First-principles data

ScVPSb [P6_3mc], under an applied pressure of 10 GPa
functional: SCAN
remark: doubtful
average DOS within approximately ±0.2 eV of the Fermi level: 0.245 states/eV per atom

α-nickel sulphide, +1.2% (0001) biaxial strain
functional: AM05
average DOS within approximately ±0.2 eV of the Fermi level: 0.690 states/eV per atom
average Fermi velocity: 3.333 10⁵ m/s

Zr2SSeTe2 [P3m1]
functional: optB88-vdW
average DOS within approximately ±0.2 eV of the Fermi level: 0.175 states/eV per atom

Hf2NbTa2C5 [Imm2], strained +1.5% in shear between [100] and [001]
functional: GGA-PBE
remark: doubtful: the k-mesh, or the interpolation on it, may be too coarse
average DOS within approximately ±0.2 eV of the Fermi level: 0.309 states/eV per atom

LiCu4PBi2 [P4/mmm]
functional: GGA-PBEsol
average DOS within approximately ±0.2 eV of the Fermi level: 0.378 states/eV per atom

zinc blende SnGe
functional: GGA-PBE
remark: doubtful
average DOS within approximately ±0.2 eV of the Fermi level: 0.055 states/eV per atom

RuCu [R-3m]
functional: GGA-PBEsol
average DOS within approximately ±0.2 eV of the Fermi level: 1.106 states/eV per atom
average Fermi velocity: 4.038 10⁵ m/s
ΔE (vs. Cmmm phase): -114.5 meV per atom

WAg [Pm-3m]
functional: r2SCAN+rVV10
average DOS within approximately ±0.2 eV of the Fermi level: 1.170 states/eV per atom
average Fermi velocity: 3.888 10⁵ m/s

LiRuIn2 [Fm-3m]
functional: LDA
average DOS within approximately ±0.2 eV of the Fermi level: 0.472 states/eV per atom
average Fermi velocity: 6.678 10⁵ m/s

W2CoPt [Pmm2]
functional: WC
average DOS within approximately ±0.2 eV of the Fermi level: 0.579 states/eV per atom
average Fermi velocity: 4.392 10⁵ m/s

Ta2MoOs [Fm-3m], -1.5% (001) biaxial strain
functional: GGA-PBEsol
average DOS within approximately ±0.2 eV of the Fermi level: 0.286 states/eV per atom
average Fermi velocity: 5.080 10⁵ m/s
strain energy: 13.52 meV per atom
average in-plane normal stress (+ tensile, − compressive): -9.051 GPa

NiSe [P42/mmc], -1.5% uniaxial strain along [001]
functional: LDA+SOC
remark: doubtful: the average over energy may be far from the value at the Fermi level itself, and can even change the other way
average DOS within approximately ±0.2 eV of the Fermi level: 0.648 states/eV per atom

Ga2AsBi [P-4m2], on the lattice of In2AsBi
functional: LDA
average DOS within approximately ±0.2 eV of the Fermi level: 0.506 states/eV per atom
average Fermi velocity: 7.920 10⁵ m/s

fcc platinum, -1.5% (001) biaxial strain
functional: rev-vdW-DF2
average DOS within approximately ±0.2 eV of the Fermi level: 1.810 states/eV per atom
average Fermi velocity: 4.175 10⁵ m/s
strain energy: 5.046 meV per atom
average in-plane normal stress (+ tensile, − compressive): -4.005 GPa

TiMoSe3Te, 2D slab
functional: GGA-PBEsol
average DOS within approximately ±0.2 eV of the Fermi level: 0.573 states/eV per atom

HfAgSi2 [P4/nmm]
functional: LAK
average DOS within approximately ±0.2 eV of the Fermi level: 0.346 states/eV per atom